compound, symmetry, method, calculated band gap [eV]
rhombohedral In3B2P2Sb3, R3m, hybrid DFT (HSE06), 0.00